DFT results

Task: estimate the r2SCAN meta-GGA result for orthorhombic Ba2Pd [Pnma, #62].
Answer: atomic volume 38.0 Å3/atom

Q: What does r²SCAN+rVV10 give for monoclinic CuPdSe2 [C2/m, #12]?
A: The formation energy from the elements is -0.18 eV per atom.

Task: estimate the r2SCAN meta-GGA result for orthorhombic SnO2 [Pbcn, #60].
Answer: formation energy from the elements -1.86 eV per atom
Experiment gives SnO2 (tetragonal, P42/mnm) a formation enthalpy of -580.7 kJ/mol (298 K).

Q: What does r2SCAN meta-GGA give for Ba2BeN2 [I4/mmm]?
A: The net spin moment is 0.00 μB/atom.

Task: estimate the r2SCAN meta-GGA result for the (103) surface of Y2BiO2 [I4/mmm].
Answer: Ead (intact H2, r2SCAN) -0.11 eV

Q: What does r2SCAN meta-GGA give for the (110) surface of ScHfRh2 [Fm-3m]?
A: The E_surf is 1.54 J/m².

Q: What does r²SCAN+rVV10 give for the (111) surface of Zr2Ga3 [Fdd2]?
A: The E_surf is 2.00 J/m².

Task: estimate the HSE06 hybrid DFT result for NaMnAsO4 [Pnma].
Answer: theoretical E_gap 3.49 eV

Task: estimate the r²SCAN, against HSE06's band edges result for interstitial Ni in cubic SrTiO3 [Pm-3m, #221].
Answer: depth of the defect's deepest level from the nearer band edge 0.89 eV

Task: estimate the r2SCAN meta-GGA result for cubic PbPa15N16 [Im-3m, #229] (without spin polarization).
Answer: atomic volume 15.3 Å3/atom

Task: estimate the rev-vdW-DF2 result for rhombohedral As3Se2 [R-3m, #166].
Answer: atomic volume 22.2 Å3/atom

Task: estimate the a fit to the RPA's screening (on r²SCAN's bands) result for Bi3(TeO6)(BO3) [P63].
Answer: inverse screening length μ 1.33 Å⁻¹

Q: What does G0W0 with spin-orbit coupling give for orthorhombic KBaVS4 [Pnma, #62]?
A: The theoretical E_gap is 2.60 eV.

Task: estimate the HSE06 hybrid DFT result for monoclinic PbGe3S4 [Pm, #6].
Answer: theoretical minimum direct energy gap 1.97 eV and bandgap calculated with spin–orbit coupling (SOC) 1.16 eV

Q: What does HSE06 hybrid DFT give for orthorhombic Cs2ZrO3 [Cmcm, #63]?
A: The formation energy from the elements is -2.49 eV per atom.

Q: What does r²SCAN+rVV10 give for the (10-1) surface of GeTeSe [P21/m]?
A: The E_surf is 0.21 J/m².

Task: estimate the r²SCAN+rVV10 result for a (010) slab of orthorhombic RbPrCdTe3 [Cmcm, #63] (remark: 4f levels left out).
Answer: E_vac − E_CBM (semilocal DFT) 1.83 eV and ionisation energy I at the semilocal level 3.56 eV

Q: What does DFT (PBEsol) give for the (10-12) surface of LuSiB [P-6m2]?
A: The E_surf is 1.94 J/m².

Task: estimate the r2SCAN meta-GGA result for hexagonal LaPdPt3B [P6/mmm, #191].
Answer: formation energy from the elements -0.87 eV per atom

Q: What does HSE06 hybrid DFT give for Ca2VO3 [P-3m1]?
A: The net spin moment is 0.00 μB/atom.

Q: What does r2SCAN meta-GGA give for a (100) slab of orthorhombic YPtGe [Pnma, #62]?
A: The E_surf is 1.53 J/m².

Q: What does r2SCAN meta-GGA give for rhombohedral V15Si8O52(AsO4) [R3, #146]?
A: The net spin moment is 0.00 μB/atom.

Q: What does r2SCAN meta-GGA give for tetragonal GaBP2 [I-42d, #122]?
A: The donor level depth EC − ED (hydrogenic model) is 37.6 meV, the effective Bohr radius of a hydrogenic donor is 17.3 Å and the static dielectric constant for point-charge screening is 10.8.

Q: What does r2SCAN meta-GGA give for Ho2InSe [P4/nmm] (remark: 4f moments left out)?
A: The net spin moment is 0.00 μB/atom.

Q: What does r²SCAN+U give for Sr2CaWO6 [P21/c]?
A: The B0 is 127 GPa.

Q: What does HSE06 hybrid DFT give for triclinic MnRh7Se36Cl24 [P1, #1]?
A: The theoretical E_gap is 1.12 eV.

Q: What does r2SCAN meta-GGA give for HfRe2 [P63/mmc] (species: O2)?
A: The negative of the reaction energy for O2 uptake is 10.33 eV per molecule and the O2 mass uptake (step 1) is 3.4 %.

Task: estimate the r²SCAN+rVV10 result for monoclinic Bi3AsSe3 [P21/m, #11].
Answer: formation energy from the elements -0.27 eV per atom

Q: What does r2SCAN meta-GGA give for a (321) slab of cubic V6MnGa [Pm-3, #200]?
A: The work function is 4.03 eV.

Q: What does r²SCAN+U give for tetragonal BaAu2O4 [I41/a, #88]?
A: The formation energy from the elements is -1.30 eV per atom.

Q: What does r2SCAN meta-GGA give for rhombohedral YSc(BO3)2 [R-3, #148]?
A: The formation energy from the elements is -3.31 eV per atom.

Q: What does the study of adsorption in HSE06 (starting from r²SCAN's structures) give for a (111) slab of orthorhombic NbW [Cmmm, #65]?
A: The energy of adsorption of CO from the Heyd–Scuseria–Ernzerhof (HSE06) functional is -2.568 eV.